Computed values

MS2 run on monoclinic CsLuC2O6 [C2/c, no. 15] finished: ΔH_f = -2.2 eV per atom
SevenNet-l3i5 (machine-learned potential) run on tetragonal RhPtAl2 [P4/mmm, no. 123] finished: ΔH_f = -1.0 eV per atom
PBEsol run on trigonal Ga2NP [P3m1, no. 156] finished: ΔH_f = -0.2 eV per atom
LDA run on BiNbSe4 [P-6m2] (remark: doubtful: it includes the strain energy of another functional's geometry) finished: ΔH_f = -0.4 eV per atom